Calculated properties

Crystal	Space group	Theory	Remark	Result
monoclinic Co5Pd	No. 8	WC	-	DOS within ~0.4 eV of EF 0.921 states/eV per atom; spin polarisation of the electronic states near the Fermi level -64.01 %; maximum spin magnetic moment on a single atom 1.730 μ_B
monoclinic SnGeTeSe	No. 6	PET-MAD-S 1.6 (machine-learned potential)	doubtful: it includes the strain energy of another functional's geometry	ΔEf -0.20 eV atom⁻¹